With SCAN, we obtain for a KO₃Br(112̄0) slab (space group R3m) (12.1 Å thick layer) (remark: doubtful: it includes the strain energy of another functional's geometry) a surface energy σ of 0.21 J/m2.
With PBE, we obtain for a VReSi₄(100) slab (space group C2/m) (11.5 Å thick layer) (remark: doubtful: it includes the strain energy of another functional's geometry) a surface energy σ of 2.46 J/m2.
With PBE, we obtain for an In₂AlAs₃(112̄0) slab (space group P3m1) (4.2 Å thick layer) (remark: doubtful: it includes the strain energy of another functional's geometry) a surface energy σ of 0.39 J/m2.
With r2SCAN, we obtain for an AgCuIn₂S₄(100) slab (space group I4̄) (14.0 Å thick layer) (remark: doubtful: it includes the strain energy of another functional's geometry) a surface energy σ of 0.89 J/m2.
With PET-OMat-S (machine-learned potential), we obtain for the (100) surface of MgAlB4 (space group Immm) (4.6 Å film) a surface energy σ of 2.43 J/m2.
Calculations on an Al₂PAs(112̄0) slab (space group R3m) (11.8 Å thick layer) with rev-vdW-DF2 (remark: doubtful: it includes the strain energy of another functional's geometry) yield a surface energy σ of 0.98 J/m2.
With PET-MAD-S 1.6 (machine-learned potential), we obtain for an α-Ta(110) slab (4.6 Å thick layer) a surface energy σ of 2.52 J/m2. In experiments on Ta (bcc, Im-3m), the mean surface energy is 2.8 J/m².
With optB86b-vdW, we obtain for an IrPtSi₂(001) slab (space group P2₁/m) (12.2 Å thick layer) (remark: doubtful: it includes the strain energy of another functional's geometry) a surface energy σ of 2.19 J/m2.
With PBE, we obtain for a ReRu₃(0001) slab (space group P6₃/mmc) (4.3 Å thick layer) a surface energy σ of 2.58 J/m2.
Calculations on the (11-20) surface of CaPbTe2 (space group R-3m) (9.0 Å film) with TPSS (remark: doubtful: it includes the strain energy of another functional's geometry) yield a surface energy σ of 0.40 J/m2.
With PET-MAD-S 1.6 (machine-learned potential), we obtain for the (11-20) surface of Li4AuCuSb2 (space group R3m) (6.8 Å film) a surface energy σ of 0.55 J/m2.
Calculations on the (100) surface of Ni3Sn (space group Pmmn) (10.5 Å film) with PBEsol yield a surface energy σ of 1.69 J/m2.
Calculations on a Ge₂SiC(112̄0) slab (space group P3m1) (3.6 Å thick layer) with PET-OMAD-S (machine-learned potential) yield a surface energy σ of 0.68 J/m2.
Calculations on the (110) surface of ZrTiSi4 (space group F222) (6.4 Å film) with PBE yield a surface energy σ of 1.96 J/m2.
With PBE, we obtain for a HfTiSi₂(100) slab (space group Pmn2₁) (3.7 Å thick layer) (remark: doubtful: it includes the strain energy of another functional's geometry) a surface energy σ of 1.90 J/m2.
With PBE, we obtain for a CuBiOTe(100) slab (space group P4/nmm) (8.1 Å thick layer) a surface energy σ of 0.26 J/m2.